DFT results

r2SCAN+rVV10 gives Fr2Cu2HfSe4 in C222, #21 a formation energy of -1.13 eV/atom. r2SCAN gives SrMgIr in Pnma, #62 a formation energy of -0.26 eV/atom. r2SCAN predicts that V4MoS8 in P63/mmc, #194 has a formation energy of -1.05 eV/atom. r2SCAN+U predicts that Ca2ZrVO6 in C2/m, #12 has a formation energy of -3.27 eV/atom. r2SCAN+rVV10 predicts that Ba2HCl3 in Ibam has a formation energy of -2.42 eV/atom. r2SCAN+rVV10 gives C5HN7 in P21/c a formation energy of 0.38 eV/atom. r2SCAN+rVV10 gives Te3Se in Pmmn, #59 a formation energy of 0.10 eV/atom. r2SCAN gives Mg17RhAl11 in Cm, #8 a formation energy of -0.09 eV/atom.